Computed values

Task: estimate the r2SCAN result for a neutral Ge vacancy defect (Vac_Ge) in cubic Ni2TiGe (Fm-3m) (Ge-rich) (remark: ends as Ni on Ge's site beside a vacancy of Ni).
Answer: unrelaxed formation energy 3.01 eV and change of net moment 0.0 μB

Q: What does r2SCAN give for the (001) surface of orthorhombic YTa2N4 (Cmcm) (outermost layer N, subsurface Ta)?
A: The work function is 3.75 eV.

Q: What does r2SCAN give for a neutral B vacancy defect (Vac_B) in orthorhombic Ta5B6 (Cmmm) (site 4j at 0 0.46 0.5, B-rich)?
A: The unrelaxed formation energy is 1.02 eV and the change of net moment is 0.0 μB.

Task: estimate the r2SCAN+rVV10 with HSE06 band edges result for a Hg vacancy defect (Vac_Hg) in tetragonal Mg2HgCdSe4 (I-42m).
Answer: zero phonon line (electron capture at charge -1) 0.77 eV, relaxation energy (electron capture at charge -1) 0.48 eV, mean phonon energy (electron capture at charge -1) 23 meV, lower bound on the Huang Rhys factor (electron capture at charge -1) 20.9 and classical barrier to nonradiative capture (electron capture at charge -1) 0.04 eV

Q: What does r2SCAN+U give for the (10-1) surface of monoclinic Y2FeCrO6 (P2_1/c) (outermost layer 2 O, subsurface O)?
A: The tensile surface stress averaged over directions is 1.9 N/m.

Task: estimate the r2SCAN+rVV10 result for tetragonal Ag2BeSnSe4 (I-4).
Answer: formation energy -0.43 eV per atom

Task: estimate the r2SCAN+rVV10 result for the (110) surface of cubic Hg3ZnS4 (P-43m) (outermost layer S, subsurface 2 Hg, from the bulk band edges).
Answer: electron affinity 5.60 eV

Task: estimate the r2SCAN+U result for the (111) surface of orthorhombic FeSbO4 (Cmmm) (outermost layer 2 O, subsurface FeSb).
Answer: calculated gap at face 1.73 eV

Task: estimate the r2SCAN+rVV10 with HSE06 band edges result for a Hg vacancy defect (Vac_Hg) in rhombohedral HgIn4As4Se (R3m) (in the growth that favours it most).
Answer: formation energy with Fermi level in mid gap 2.00 eV

Q: What does r2SCAN+rVV10 give for the (130) surface of orthorhombic Rb2SiAs2 (Ibam) (outermost layer Rb, subsurface As and As, from the bulk band edges)?
A: The ionization energy is 2.02 eV.

Q: What does r2SCAN with HSE06 band edges give for N incorporated on the Te sublattice (N_Te) in cubic Nb3Sb2Te5 (I-43m) (site 12d at 0.25 0.5 0) (remark: further charges may be stable)?
A: The zero phonon line (hole capture at charge -1) is 0.81 eV, the relaxation energy (hole capture at charge -1) is 0.04 eV, the emission peak if radiative (hole capture at charge -1) is 0.77 eV and the emission width at 300 K (hole capture at charge -1) is 0.11 eV.

Q: What does HSE06 give for a H interstitial defect (H_i) in monoclinic Cu2CdGeTe3S (Cm)?
A: The transition level above valence band (+1/0) is 0.74 eV and the transition level below conduction band (+1/0) is 0.02 eV.